Crystal & Symmetry & System & Theory & Remark & Result \\
\hline
alpha-quartz silica & P3$_{2}$21 & technetium-on-silicon substitution, charge +2, spin 1/2, about C2 symmetry, nucleus: O with 1 Si at 1.74 Å and 1 Tc at 1.74 Å, 1.74 Å from the atom with the most spin, mean of 2 alike & r2SCAN on HSE06 geometries & in a test radical the isotropic part was over 25% off the all-electron value & ¹⁷O A$_{iso}$ -13.6 MHz; b(¹⁷O) in A∥ = a + 2b -19.7 MHz \\
o-hafnium oxide & Pca2$_{1}$ & interstitial hydrogen adjacent to an oxygen interstitial, charge 0, spin 1/2, about C1 symmetry, nucleus: O with 2 O at 2.05 to 2.29 Å and 3 Hf at 2.08 to 2.22 Å, part of the defect and with the most spin & DFT-HSE06 & this charge is never the stable one; the electron may be partly the host's own & ¹⁷O A$_{iso}$ -54.6 MHz; b(¹⁷O) in A∥ = a + 2b -90.2 MHz; ¹⁷O NQCC -8.25 MHz; nuclear quadrupole coupling asymmetry η 0.12; Voronoi spin population of the atom 0.552 electrons; s-projected spin magnetization within the atom's PAW sphere 0.010 electrons \\